First-principles data

Crystal  System  Method  Remark  Result
inward hopping of S at the Cu (100) facet  1.7 S atoms/nm², from its most stable site on the surface to that 2.15 to 4.3 Å deep  r2SCAN+rVV10 + harmonic transition-state theory on rescaled rev-vdW-DF2 geometries and vibrations  not checked against measurements; the saddle leads to a state with a displaced host atom  base-10 logarithm of the rate constant in s⁻¹ at 200 °C -38.8; base-10 logarithm of the rate constant in s⁻¹ at 300 °C -29.8; base-10 logarithm of the rate constant in s⁻¹ at 400 °C -23.6
F ingress at the Al-terminated (100) face of NiAl  the most weakly bound atom of an adsorbed layer of 4.5 F atoms/nm² (3 per cell), with the others left on the surface, from its most stable site on the surface to that up to 2.15 Å deep  BEEF-vdW + harmonic transition-state theory on rescaled rev-vdW-DF2 geometries and vibrations  not checked against measurements; metastable, as a structure with another adatom moved lies lower; the saddle leads to a state with another adatom moved  base-10 logarithm of the rate constant in s⁻¹ at 200 °C -35.6; base-10 logarithm of the rate constant in s⁻¹ at 300 °C -27.2; base-10 logarithm of the rate constant in s⁻¹ at 400 °C -21.2
SiOCN glass (H atomic fraction 11%, model stoichiometry Si40O40N18C10H14)  reaction Si-C + CH3OH → Si-OCH3 + H-C of one molecule with one Si-C bond, at one 1.86 Å bond picked as typical, with the attacked Si bonded to 2 O, 1 N and 1 C, and the leaving C to 2 H and 2 Si at angles of 109°, 110° and 112° to the bond  transition-state theory on r2SCAN+rVV10  not checked against measurements; the glass is a bond-switching model; may be several orders of magnitude too high; no tunnelling or back reaction  log10 of the reaction rate constant k in s⁻¹ at 25 °C, starting from the molecular precursor state beside the bond -37.8; log10 of the number of reactions per bond per second at 25 °C when equilibrated with the gas at 1 bar -37.8
inward diffusion of B at the stepped Ir(211) surface  1.4 B atoms/nm², from its most stable site up to 2.15 Å deep to that 2.15 to 4.3 Å deep  BEEF-vdW + harmonic transition-state theory on rescaled rev-vdW-DF2 geometries and vibrations  not checked against measurements  base-10 logarithm of the rate constant in s⁻¹ at 200 °C -12.1; base-10 logarithm of the rate constant in s⁻¹ at 300 °C -7.7; base-10 logarithm of the rate constant in s⁻¹ at 400 °C -4.6
F diffusion from a deeper to a shallower site at Al/Ru-terminated RuAl(110)  the most weakly bound atom of an adsorbed layer of 5.3 F atoms/nm² (4 per cell), with the others left on the surface, from its most stable site up to 2.15 Å deep to that on the surface  rev-vdW-DF2 + harmonic transition-state theory  not checked against measurements; almost no barrier, so only a formal rate  base-10 logarithm of the rate constant in s⁻¹ at 200 °C 12.8; base-10 logarithm of the rate constant in s⁻¹ at 300 °C 12.8; base-10 logarithm of the rate constant in s⁻¹ at 400 °C 12.9
out-diffusion of nitrogen at the (10-11) face of ruthenium  1.5 N atoms/nm², from its most stable site 2.15 to 4.3 Å deep to that up to 2.15 Å deep  r2SCAN+rVV10 + harmonic transition-state theory on rescaled rev-vdW-DF2 geometries and vibrations  the same calculation in rev-vdW-DF2 missed its lab check  base-10 logarithm of the rate constant in s⁻¹ at 200 °C -0.6; base-10 logarithm of the rate constant in s⁻¹ at 300 °C 1.7; base-10 logarithm of the rate constant in s⁻¹ at 400 °C 3.4
amorphous GeSe2  reaction Ge-Se + H2O → Ge-OH + H-Se of one molecule with one Ge-Se bond, at one 2.39 Å bond picked as typical, with the attacked Ge bonded to 4 Se, and the leaving Se to 2 Ge at an angle of 78° to the bond  transition-state theory on r2SCAN+rVV10  not checked against measurements; a learned potential made the glass; may be several orders of magnitude too high; the highest of 2 saddles; no tunnelling or back reaction  log10 of the reaction rate constant k in s⁻¹ at 25 °C, starting from the molecular precursor state beside the bond -14.2; log10 of the number of reactions per bond per second at 25 °C when equilibrated with the gas at 1 bar -14.4
N migration toward the Sc-terminated (010) face of ScSi from below  axes c < a < b, 1.7 N atoms/nm², from its most stable site up to 2.15 Å deep to that on the surface  RPBE + harmonic transition-state theory on rescaled rev-vdW-DF2 geometries and vibrations  not checked against measurements  base-10 logarithm of the rate constant in s⁻¹ at 200 °C 0.5; base-10 logarithm of the rate constant in s⁻¹ at 300 °C 2.7; base-10 logarithm of the rate constant in s⁻¹ at 400 °C 4.2
outward migration of nitrogen at the Si-terminated (112) face of tetragonal WSi2  the most weakly bound atom of an adsorbed layer of 9.7 N atoms/nm² (8 per cell), with the others left on the surface, from its most stable site up to 2.15 Å deep to that on the surface  r2SCAN+rVV10 + harmonic transition-state theory on rescaled rev-vdW-DF2 geometries and vibrations  not checked against measurements; the layer reconstructs the surface, and other reconstructions may be lower; the highest saddle may be that of a move along the surface  base-10 logarithm of the rate constant in s⁻¹ at 200 °C 1.7; base-10 logarithm of the rate constant in s⁻¹ at 300 °C 3.7; base-10 logarithm of the rate constant in s⁻¹ at 400 °C 5.2
P migration toward the Si-terminated (011) face of IrSi from below  axes b < a < c, 1.3 P atoms/nm², from its most stable site 2.15 to 4.3 Å deep to that up to 2.15 Å deep  BEEF-vdW + harmonic transition-state theory on rescaled rev-vdW-DF2 geometries and vibrations  not checked against measurements; a whole plane shifted sideways, so it may depend on the slab's size; the saddle leads to a state with a displaced host atom  base-10 logarithm of the rate constant in s⁻¹ at 200 °C 4.1; base-10 logarithm of the rate constant in s⁻¹ at 300 °C 5.6; base-10 logarithm of the rate constant in s⁻¹ at 400 °C 6.7
H migration toward the Al-terminated (110) face of Al3Ti from below  1.4 H atoms/nm², from its most stable site 2.15 to 5 Å deep to that up to 2.15 Å deep, no tunneling  RPBE + harmonic transition-state theory on rescaled rev-vdW-DF2 geometries and vibrations  not checked against measurements  base-10 logarithm of the rate constant in s⁻¹ at 200 °C 10.7; base-10 logarithm of the rate constant in s⁻¹ at 300 °C 11.1; base-10 logarithm of the rate constant in s⁻¹ at 400 °C 11.4